A Ta<sub>Hf</sub> center in cubic Hf<sub>3</sub>N<sub>4</sub> was studied in r2SCAN with HSE06 band edges, where its E(+1/0) - E<sub>VBM</sub> equals 1.94 eV and its E<sub>CBM</sub> - E(+1/0) equals 0.00 eV.

A V<sub>As</sub> center in Zn<sub>2</sub>Ge<sub>2</sub>AsP<sub>3</sub> (C2, #5) was studied in DD-RSH-CAM, where its E(0/−1) - E<sub>VBM</sub> equals 0.67 eV and its E<sub>CBM</sub> - E(0/−1) equals 1.12 eV.